Crystal & Symmetry & Case & experimental value & Functional & Remark & Result \\
\hline
chalcopyrite CdSnAs$_2$ & I$\bar{4}$2d, No. 122 & - & band gap = 0.26 eV (chalcopyrite, 0 K) & HSEsol & doubtful & computed largest eigenvalue gap in the neighborhood of the Fermi level 0.229 eV; computed HOMO-LUMO gap 0.229 eV \\
Cd5SSeTe3 & #8 & neutral Se self-interstitial (Se_i), simulation box of 30 atoms & - & HSE06 & - & computed largest eigenvalue gap in the neighborhood of the Fermi level 1.212 eV; computed HOMO-LUMO gap 1.212 eV \\
monoclinic Sr$_2$V$_2$O$_7$(110) slab & C2/m, No. 12 & 11.8 Å thick & - & HSE06 & - & average nearest-neighbor distance ⟨d$_{NN}$⟩ 1.822 Å; slab thickness between the outermost nuclei 10.27 Å; minimum interatomic distance 1.660 Å \\
hexagonal HCoOCl(11$\bar{2}$0) slab & P6$_3$mc, No. 186 & 4.9 Å thick & - & HSE06 & - & ionisation energy 8.15 eV \\
orthorhombic SrCaMgPSb & Cmc2$_1$, No. 36 & - & - & HSE06 & - & lattice parameter along the a axis 4.419 Å; lattice parameter b 16.82 Å; unit-cell parameter c 7.701 Å; mass density 3.535 g/cm^3; average nearest-neighbor distance ⟨d$_{NN}$⟩ 2.802 Å; mean bond length at the Sb site for 8-fold coordination 3.192 Å \\
tetragonal CdSe(001) slab & P4$_2$/mnm, No. 136 & 6.5 Å thick & bulk CdSe (P63mc): band gap = 1.8 eV (0 K) & HSEsol & - & computed minimum direct band gap 2.183 eV \\
cubic VMo & Fd$\bar{3}$m, No. 227 & neutral molybdenum vacancy (Vac$_\text{Mo}$), 32 atoms per supercell & - & WC & - & electronic DOS in a window of about ±0.4 eV centered on the Fermi energy 1.009 states/eV per atom \\
orthorhombic PtAl$_3$ & Pnma, No. 62 & - & - & HSE06 & - & electronic DOS in a window of about ±0.4 eV centered on the Fermi energy 0.199 states/eV per atom \\